First-principles data

Task: estimate the DFT-PBEsol result for HfCo2Si2 (hafnium cobalt silicide) [#139] (remark: not checked against measurements).
Answer: ballistic conductance per area (across the (001) plane) 0.782 ×10¹⁵ S/m², ballistic conductance per area (across the (100) plane) 0.521 ×10¹⁵ S/m², ballistic conductance per area (across the (110) plane) 0.504 ×10¹⁵ S/m², ballistic conductance per area (across the (101) plane) 0.561 ×10¹⁵ S/m², ballistic conductance per area (across the (111) plane) 0.531 ×10¹⁵ S/m² and ballistic conductance per area (mean over all planes) 0.616 ×10¹⁵ S/m²

Task: estimate the r2SCAN+rVV10 result for the reaction [C4H9N]H* + RuO4 → [C4H9N]ORuO2(OH)* at a full inhibitor layer of butylamine (bound by BuNH2 → C4H10N* + ½ H2; 6.1 per nm²) on pristine Cu(111) (1.48 nm² supercell) (remark: not checked against measurements; an unconfirmed saddle).
Answer: transition-state energy (relative to the separated reactants) 0.46 eV

Q: What does r2SCAN + T-matrix and Boltzmann transport give for the Al vacancy in aluminum nitride (BTE-RTA, T = 300 K, q = -3, n_def = 1e20 cm⁻³, carrier-phonon scattering not included) (remark: this method missed its lab check on dopants that give free carriers; the defect's scattering is probably a little low; a lower structure may have been missed; this charge state may not be the stable one)?
A: The phonon frequency (below which 50% of the heat is carried) is 3.1 THz and the phonon mean free path (below which 50% of the heat is carried) is 540 nm.

Task: estimate the DD-PBE0 on HSE06 geometries result for C on Al's site next to a vacancy of Al in alpha-Al2O3 [R-3c] (charge -1, spin 1/2, about C1 symmetry).
Answer: net spin on all the Al atoms -0.01 electrons, net spin on all the C atoms 0.00 electrons and net spin on all the O atoms 1.01 electrons

Q: What does DFT-PBEsol give for the band of the O-H stretch of OH bonded to Si (2 modes per cell) at the reacting site before the step O-H* + SiMe2(NMe2)2 → O-SiMe(NMe2)2* + CH4 on SiO2 (amorphous, surface OH: 4.1 nm⁻²) (cell area 1.5 nm²) (remark: one small patch, and a learned potential made the glass)?
A: The mean length of the stretching bonds is 0.970 Å.

Q: What does PBE0-D3(BJ) give for gaseous NiCl2(NH2Me)?
A: The energy of the broken-symmetry singlet relative to the triplet is 39.2 kJ/mol.

Q: What does HSE06 on r2SCAN geometries give for an O atom (bonded to 2 Ga and 1 Zn; 3.30 Å from the defect) at an O vacancy (charge +2; the missing O was bonded to 1 Ga and 2 Zn; nearest metals Zn at 2.4 Å, Zn at 2.5 Å, Ga at 2.7 Å, In at 2.9 Å and Ga at 3.4 Å) in amorphous mixed oxide of indium, gallium and zinc in the atomic proportions 5:1:3 (remark: such values missed their lab check; a learned potential made the glass)?
A: The quadrupole coupling C_Q of ¹⁷O is 5.49 MHz.

Task: estimate the PBE0-D3(BJ)//ωB97X-D3(BJ) result for the gas-phase dissociation ZrCl3(StBu) → ZrCl3 + StBu (remark: not checked against measurements).
Answer: bond dissociation energy at 0 K 3.62 eV

Q: What does r2SCAN+rVV10 give for the reaction Si-O + HCl → Si-Cl + H-O of one molecule with one Si-O bond in amorphous Si-O-C network in which 9% of the atoms are C and none are H (model stoichiometry Si42C10O64) (site selected as typical, Si–O distance 1.66 Å, first shell of 3 O and 1 C for the attacked Si and 2 Si for the leaving O, Si–O–Si = 129°) (remark: this method missed its lab check on reaction energies; the glass is a bond-switching model)?
A: The free energy of reaction (each gas at 1 bar, 25 °C) is 1.83 eV, the free energy of reaction (each gas at 1 bar, 400 °C) is 2.42 eV and the free energy of reaction (each gas at 1 bar, 900 °C) is 3.17 eV.

Task: estimate the rev-vdW-DF2//r2SCAN+rVV10 result for the reaction SiMe2(nOct)(NMe2) → SiMe2(nOct)* + NMe2* (SiMe2(nOct)(NMe2) = (dimethylamino)dimethyl(octyl)silane) on pristine Mo(110) (1.54 nm² supercell) (remark: not checked against measurements).
Answer: reaction energy (from the separated reactants to the adsorbed products, with the surface annealed) -2.35 eV

Q: What does r2SCAN+rVV10 give for a C atom (in C12H13Ru; bonded to 2 C and Ru, and to Ru of the surface) of reacted (benzene)(1,3-cyclohexadiene)ruthenium (split into C12H13Ru (on Ru) and H (on Ru)) on bare Ru(0001) surface (adsorption density 0.99 nm⁻²) (remark: other products may be lower)?
A: The bond length C-C is 1.44 Å, the bond length C-Ru is 2.20 Å, the bond length C-Ru (to the surface) is 2.06 Å and the height above the adsorbate-free surface's top heavy atom is 2.0 Å.

Task: estimate the DFT-r2SCAN result for an O atom (bonded to 3 Ga; 3.75 Å from the defect) at interstitial H (charge -1; as a hydroxyl; nearest metals Ga at 2.3 Å, Zn at 2.4 Å, Ga at 2.5 Å, Ga at 2.6 Å and Ga at 2.7 Å) in amorphous oxide of Ga and Zn in the atomic ratio 5:1 (remark: not checked against measurements; a learned potential made the glass; metals trap two of the electrons, and in HSE06 such forms are almost never as stable as charge +1; includes a lasting rearrangement of the glass; without the cell's charged background, about 0.2 eV higher per unit of positive charge; with the core hole its sign may differ).
Answer: initial-state O 1s binding-energy shift (relative to its element's mean in the defect-free film) 1.16 eV and initial-state O 1s binding-energy shift (relative to the same atom without the defect) 0.28 eV